Computed values

Formula, Symmetry, Functional, Result
EuO₁₃Pb₄Sb₃, Cm, r2SCAN meta-GGA, Eu-projected spin moment magnitude from a calculation with spin-orbit coupling 5.90 μB; spin contribution to the total magnetic moment with SOC 5.98 μB per formula unit
Cl₈NaNp₂, C2/m, r2SCAN+U, Np-projected spin moment magnitude from a calculation with spin-orbit coupling 3.12 μB; spin contribution to the total magnetic moment with SOC 6.75 μB per formula unit
K₄N₈NpPa₃, R-3m, r2SCAN meta-GGA, Np-projected spin moment magnitude from a calculation with spin-orbit coupling 1.76 μB; spin contribution to the total magnetic moment with SOC 1.85 μB per formula unit
F₆IrNa, C2/m, r2SCAN meta-GGA, Ir-projected spin moment magnitude from a calculation with spin-orbit coupling 0.77 μB
Gd3Mg3Hg2Zn, P-62m, r2SCAN meta-GGA, Gd-projected spin moment magnitude from a calculation with spin-orbit coupling 7.19 μB
GeMnPt, P-6m2, r2SCAN meta-GGA, Mn-projected spin moment magnitude from a calculation with spin-orbit coupling 4.05 μB; spin contribution to the total magnetic moment with SOC 3.93 μB per formula unit
Ba₂Sn₄Y₃, P2₁/c, r2SCAN meta-GGA, Y-projected spin moment magnitude from a calculation with spin-orbit coupling 0.12 μB; spin contribution to the total magnetic moment with SOC 0.90 μB per formula unit
Sr3Ni2CmO8, Amm2, r2SCAN+U, size of the spin moment μ_S per curium atom with spin-orbit interaction included 6.18 μB; spin contribution to the total magnetic moment with SOC 7.83 μB per formula unit